- Rb3CmF8 [I4/mmm]: r²SCAN ⟨q_Bader⟩(Rb) 0.92 e, average QTAIM charge on Cm 2.77 e, ⟨q_Bader⟩(F) -0.69 e
- Y4IrGe3 [Pmm2]: r²SCAN ⟨q_Bader⟩(Y) 1.60 e, ⟨q_Bader⟩(Ir) -2.10 e, ⟨q_Bader⟩(Ge) -1.43 e
- Zr8Sn4CN3 [P-3m1]: r²SCAN ⟨q_Bader⟩(Zr) 1.53 e, ⟨q_Bader⟩(Sn) -1.02 e, ⟨q_Bader⟩(C) -2.19 e, ⟨q_Bader⟩(N) -1.98 e
- RaV2O6 [C222]: r²SCAN ⟨q_Bader⟩(Ra) 1.73 e, ⟨q_Bader⟩(V) 2.26 e, ⟨q_Bader⟩(O) -1.04 e
- Fe2(C2O4)(HPO4)2·2H2O [P-1]: r²SCAN+U+rVV10 ⟨q_Bader⟩(Fe) 2.04 e, ⟨q_Bader⟩(H) 0.65 e, ⟨q_Bader⟩(C) 1.76 e, ⟨q_Bader⟩(P) 3.90 e, ⟨q_Bader⟩(O) -1.38 e
- ordered LaGe0.5Si1.5 [Pmm2]: r²SCAN ⟨q_Bader⟩(La) 1.43 e, ⟨q_Bader⟩(Ge) -0.86 e, ⟨q_Bader⟩(Si) -0.67 e
- Y9AlGe3S21 [R3]: r²SCAN ⟨q_Bader⟩(Y) 2.06 e, ⟨q_Bader⟩(Al) 2.36 e, ⟨q_Bader⟩(Ge) 1.44 e, ⟨q_Bader⟩(S) -1.20 e
- C3H6KNO5 [P2_1/c]: r²SCAN+rVV10 ⟨q_Bader⟩(K) 0.89 e, ⟨q_Bader⟩(C) 1.08 e, ⟨q_Bader⟩(O) -1.18 e, ⟨q_Bader⟩(N) -0.76 e, ⟨q_Bader⟩(H) 0.42 e